hybrid DFT (HSE06) run on CsK2Cl3 (010) in Immm, 6.6 Å thick finished: average nearest-neighbor distance = 3.192 Å, slab thickness d between the centres of the outermost atoms = 3.915 Å, minimum interatomic distance = 3.132 Å
HISS run on Ta2VO6 in C2/m, sulfur incorporated on the oxygen sublattice (next to 1 Ta), 1/24 substitution finished: theoretical widest band gap in the vicinity of the Fermi level = 3.082 eV, theoretical electronic gap between occupied and empty levels = 3.082 eV, net spin magnetic moment per cell = 12 μ_B, highest spin moment of any atom = 2.486 μ_B